Computed values

A Bi-on-Sn substitution in cassiterite (tin dioxide) (charge +1, atom: Sn with 6 O at 2.05 to 2.09 Å, 3.2 Å from the defect) was studied in DFT-r2SCAN, where its ground-state partial charge on tin from Bader analysis equals 2.58 e and its change in Sn Bader charge relative to the perfect crystal equals 0.00 e.
F on O's site in alpha-SnO (P4/nmm) (charge +1) was studied in DFT-r2SCAN, where its average net Bader charge of 4 tin atoms at a distance of 2.4 Å from the defect centre equals 1.33 e, its average net Bader charge of 4 oxygen atoms at a distance of 2.6 Å from the defect centre equals -1.31 e, its average net Bader charge of 2 oxygen atoms at a distance of 3.8 Å from the defect centre equals -1.31 e, its average net Bader charge of 2 oxygen atoms at a distance of 3.9 Å from the defect centre equals -1.31 e, its average net Bader charge of 2 tin atoms at a distance of 4.2 Å from the defect centre equals 1.32 e and its Bader effective charge of an individual Sn atom at a distance of 4.3 Å from the defect center equals 1.32 e.